Simulation summary

We ran LDA on the (100) surface of Sc2Au (space group Pnma) and found that its surface energy is 1.6 J/m².

When the (110) surface of Li2RhIn (space group F-43m) is calculated with r2SCAN+rVV10, the surface energy is 1.2 J/m².

When Ba2CuO2Cl (10-11) (space group R-3m, rhombohedral) is calculated with r2SCAN+rVV10, the surface energy is 0.7 J/m².